First-principles data

Q: What does TASK give for an O vacancy near the interface of HfO2/SiO2 on Si(001) (model 2) (4.6 Å deep in a-HfO₂, measured from interface 3, the 2nd SiO₂/HfO₂ interface, 3-fold Hf-coordinated site) (remark: one site in one model; not converged with the cell's size; a lower structure may be missing; the same calculation in HSE06 missed its lab check)?
A: The effective correlation energy U (negative for negative-U behavior), charge state +1 is -0.68 eV.

Task: estimate the r²SCAN result for a Si vacancy near the interface of Hf0.5Zr0.5O2/SiO2 on Si(001) (7.2 Å into the Si from interface 1, the upper (001) face of Si against SiO2, at a site bonded to 4 Si) (remark: one site in one model; a nearby site is lower; a lower state of another sort isn't counted; the same calculation in HSE06 missed its lab check).
Answer: effective correlation energy U (negative for negative-U behavior), charge state +1 0.39 eV

Q: What does HSE06+D3(BJ) give for an O vacancy near the interface of amorphous HfO2 on monolayer WSe2 (5.2 Å into the amorphous HfO2 from interface 1, at a site bonded to 4 Hf) (remark: one site in one model; a nearby site is lower; a lower state of another sort isn't counted; a lower structure may be missing; this method missed its lab check)?
A: The effective correlation energy U (negative for negative-U behavior), charge state +1 is -0.17 eV.

Task: estimate the TASK result for interstitial O near the interface of amorphous HfO2 on amorphous InGaZn4O7 (1.6 Å into the amorphous HfO2 from interface 2, bonded to 1 O at charge +2, bonded to 1 Hf + 1 In + 2 Zn at charge -2) (remark: one site in one model; its depth differs with its charge; the same calculation in HSE06 missed its lab check).
Answer: effective correlation energy U (negative for negative-U behavior), charge state +1 0.73 eV